In3GaAl2N6 [Cm] (+1% biaxial strain in the (100) plane) was studied in PBE+D3, where its CBM effective mass equals 0.12 mₑ.